Calculated properties

## BaAlSn3 (space group P-6m2)
r²SCAN results
volume: 30.3 Å³/atom

## Co2Mn2Si3PN8 (space group P-4)
r²SCAN results
volume: 10.2 Å³/atom